RhAu8 intermetallic [I4/mmm, no. 139], -1.5% uniaxial strain parallel to [001]; SOGGA; volume per atom 16.3 Å^3/atom
beryllium mercury telluride Be3HgTe4 [P-43m, no. 215]; r²SCAN; electron effective mass 0.16 m_e
ScNbO4 [Cmmm], -1.6% uniaxial strain along [100]; HLE16; electron effective mass 0.98 m_e
C5H10N2O7P2 [P-1, no. 2]; r2SCAN+D3(BJ); directionally averaged hole effective mass (harmonic mean) 3.652 m_e
HfTa3 intermetallic [Fm-3m, no. 225]; PBEsol; calculated density 16.27 g/cm3; average nearest-neighbor distance 2.881 Å; lattice parameter a 6.653 Å; average Hf-site bond length (8 nearest neighbors) 2.881 Å
TiPtS4 [P2/m]; SOGGA; calculated minimum direct band gap 0.505 eV
V3Ga [P63/mmc], on the lattice of V3Sn; LDA; N(E) within ~0.2 eV of EF 1.725 states/eV per atom; largest local magnetic moment (spin contribution) 0.000 μB
Fe3B2 [P4/mbm], at 6 GPa; PET-OMat-S (machine-learned potential); volume per atom 8.4 Å^3/atom